BaMg$_{2}$PNO$_{8}$ (P3) was studied in HSE (remark: doubtful: the cell and its end members may not have kept one structure), where its energy of mixing ΔE$_{mix}$ (reference states: BaMg$_{2}$P$_{2}$O$_{8}$ and BaMg$_{2}$N$_{2}$O$_{8}$, both in space group P$\bar{3}$) equals 18.42 meV atom⁻¹.